Simulation summary

Sr2CdO3 [I4/mmm, No. 139] / vdW-DF-C09 / energy of formation: -2.6 eV/atom
ScPTe [P4/nmm] / DFT (LDA) / energy of formation: -1.1 eV/atom
CuMgAlSe3 [Cm, No. 8] / SG4 / energy of formation: -0.7 eV/atom
CsBaP [F-43m, No. 216] / BLYP / energy of formation: -0.8 eV/atom
ordered Hf0.75Zr0.25O2 [P-4m2, No. 115] / DFT (r2SCAN) / energy of formation: -3.9 eV/atom
Li2MgI4 [Cmmm, No. 65] / rSCAN (remark: doubtful: it includes the strain energy of another functional's geometry) / energy of formation: -1.4 eV/atom
LaAlS3 [Pm-3m, No. 221] / SevenNet-l3i5 (machine-learned potential) / energy of formation: -1.4 eV/atom
Tm2O2Se [P-3m1, No. 164] / DFT-PBEsol / energy of formation: -2.8 eV/atom
PbAg2GeO4 [I222, No. 23] / DFT-PBEsol / energy of formation: -0.9 eV/atom
Ba2Cu2PSbF2 [P4mm, No. 99] / hybrid DFT (HSE06) (remark: doubtful: it includes the strain energy of another functional's geometry) / energy of formation: -1.8 eV/atom
V2NbGe2 [P4/mbm, No. 127] / hybrid DFT (HSE06) / energy of formation: -0.4 eV/atom
IrCoSi4 [R-3m, No. 166] / MACE-MPA-0 (machine-learned potential) / energy of formation: -0.5 eV/atom
Be3ZnSTe3 [R3m, No. 160] / DFT (r2SCAN) / energy of formation: -0.6 eV/atom
GeSi4C [P3m1, No. 156] / rev-vdW-DF2 / energy of formation: 0.4 eV/atom
C24H14N2O2Te2 [P21/c, No. 14] / DFT-PBEsol (remark: doubtful: it includes the strain energy of another functional's geometry) / energy of formation: 0.0 eV/atom
V2Al [I4/mmm, No. 139] / hybrid DFT (HSE06) / energy of formation: -0.3 eV/atom
KLu2NbO6 [P21/c] / DFT (r2SCAN) (remark: doubtful: it includes the strain energy of another functional's geometry) / energy of formation: -3.2 eV/atom
PbZrSe3 [Amm2, No. 38] / RPA@r2SCAN / energy of formation: -0.9 eV/atom
LaOs2Ga2C [P4/mmm] / DFT (r2SCAN) / energy of formation: -0.3 eV/atom
InMn4NiSe8 [F-43m] / PET-OMat-S (machine-learned potential) / energy of formation: -0.4 eV/atom
V5Pt [C2/m, No. 12] / WC (remark: doubtful: it includes the strain energy of another functional's geometry) / energy of formation: -0.3 eV/atom
USiS [P4/nmm] / DFT (r2SCAN) (remark: doubtful) / energy of formation: -1.2 eV/atom
BaSn2 [P6/mmm] / DFT (r2SCAN) / energy of formation: -0.6 eV/atom
MgCd4Zn2Te7 [Imm2, No. 44] / vdW-DF2 (remark: doubtful: it includes the strain energy of another functional's geometry) / energy of formation: -0.5 eV/atom